| Compound | System | Method | Minimum Cl(molecule)–W(surface) distance [Å] | Minimum Mo(molecule)–W(surface) distance [Å] | Height of the precursor Mo atom above the topmost heavy atom of the undisturbed layer [Å] | net Bader charge on the adsorbed molecule [e] |
|---|---|---|---|---|---|---|
| W(110) (clean surface) | MoCl5 adsorbed on a full inhibitor layer of (3-aminopropyl)triethoxysilane (bound by APTES → SiC7H18NO2* + C2H5O*; 1.3 per nm²), less one molecule per cell,, 1.48 nm² cell | r2SCAN+rVV10 | 2.45 | 2.70 | -2.4 | -1.97 |